First-principles data

According to PBEsol + Boltzmann transport with electron-phonon scattering, intermetallic Li2AuIn (F-43m, no. 216) (remark: the same calculation in r2SCAN missed its lab check on Hall coefficients for a constant mean free path) has a normal Hall coefficient at 295 K (low field, negative for n-type conduction) of 1.38 ×10⁻¹⁰ m³/C and a Hall mobility limited by electron-phonon scattering at T = 295 K of 16 cm²/(V s).

At the transition-state theory on HSE06-D3(BJ)//r2SCAN+rVV10 level, HfCl4 adsorbed on a full inhibitor layer of (dimethylamino)trimethylsilane (bound by SiMe3(NMe2) + H* → SiC3H9* + C2H7N; 3.4 per nm²), less one molecule per cell, on a-InGaZnO4 with an OH site density of 6.9 sites/nm² (A = 1.16 nm², P = 10 Pa) (remark: not checked against measurements; it binds more strongly between the inhibitors; one patch of a glass that a learned potential made; the slab has a lower form; with estimated vibrations) shows a log10 of the equilibrium fractional coverage by the intact molecule at 250 °C, ignoring reactions of -7.2.